DFT results

DFT (r2SCAN) run on Co5FeSc2B2 (P4/mbm, no. 127) finished: bulk modulus B = 191 GPa
r2SCAN+rVV10 run on C18H12F4 (P-1, no. 2) finished: bulk modulus B = 13 GPa
DFT (r2SCAN) run on RhPt2MgO6 (Cmmm, no. 65) finished: bulk modulus B = 210 GPa
DFT (r2SCAN) run on TaCa6O8 (Fm-3m, no. 225) finished: bulk modulus B = 110 GPa
DFT (r2SCAN) run on SnSc4C2S (P-6m2, no. 187) finished: bulk modulus B = 113 GPa
DFT (r2SCAN) run on In4Ge (C2/m, no. 12) finished: bulk modulus B = 44 GPa
DFT (r2SCAN) run on Ba2Zr2O5 (P4/mmm) finished: bulk modulus B = 117 GPa
DFT (r2SCAN) run on anti-ThCr2Si2-type BiHo2O2 finished: bulk modulus B = 80 GPa
DFT (r2SCAN) run on NiMn3P4 (Pm, no. 6) finished: bulk modulus B = 112 GPa
DFT (r2SCAN) run on SnRhCu2 (P4/mmm, no. 123) finished: bulk modulus B = 164 GPa
DFT (r2SCAN) run on α-Tb2S3 finished: bulk modulus B = 86 GPa
DFT (r2SCAN) run on La2Ni3PtGe4 (P-4m2) finished: bulk modulus B = 125 GPa